DFT results

Ga$_2$B$_2$P$_3$Sb (R3m, no. 160), at the lattice parameters of Al$_2$B$_2$P$_3$Sb
functional: DFT-LDA
calculated energy gap: 0.58 eV

MgCd$_2$O$_3$ (P$\bar{3}$m1, no. 164)
functional: r2SCAN50
calculated energy gap: 5.19 eV

Ga3BAsSb2P (Pm)
functional: GGA-PBEsol
calculated energy gap: 0.00 eV

Cd2AgZn (P4mm)
functional: WC
calculated energy gap: 0.00 eV

LuAuO$_2$ (P6$_3$/mmc, no. 194)
functional: HSE06 hybrid DFT
calculated energy gap: 3.58 eV

W$_2$PtNi (Pmm2, no. 25)
functional: HISS
calculated energy gap: 0.00 eV

Hf$_2$NbC$_3$ (C2/m, no. 12)
functional: r2SCAN+SOC
calculated energy gap: 0.00 eV

ZrS3 (P21/m), -3% uniaxial strain along [010]
functional: HSE06+D3(BJ)
calculated energy gap: 1.48 eV
expt.: unstrained ZrS3 (monoclinic, P21/m): optical gap = 2.17 eV (single crystal, optical transmission)

V$_2$MoCr (Fm$\bar{3}$m, no. 225)
functional: revTPSS
calculated energy gap: 0.00 eV

InGa$_6$P$_7$ (R3m, no. 160), biaxially strained by -2% in the (0001) plane
functional: GGA-PBEsol
calculated energy gap: 0.92 eV

CaVZnF$_6$ (P312, no. 149), at the lattice parameters of SrVZnF$_6$
functional: PBEsol+DMFT
calculated energy gap: 3.53 eV

CrGaS3 (Cmc21)
functional: HSE06 hybrid DFT
calculated energy gap: 1.99 eV

NiCoSe$_2$ (R$\bar{3}$m, no. 166)
functional: HSE06 hybrid DFT
calculated energy gap: 0.00 eV

MoAl2 (Pmmn)
functional: GGA-PBEsol
calculated energy gap: 0.00 eV
expt.: MoAl2 (phase not stated): band gap = 0 eV (metallic, no gap)

Pb$_4$S$_2$SeTe (Cm, no. 8)
functional: HSE12s+SOC
calculated energy gap: 0.16 eV

CdGePBi (I2$_1$2$_1$2$_1$, no. 24)
functional: HISS
calculated energy gap: 0.16 eV